At the r²SCAN+rVV10 level, P2S3 (space group Pmn21, no. 31) shows an average volume per atom of 25 Å³ per atom.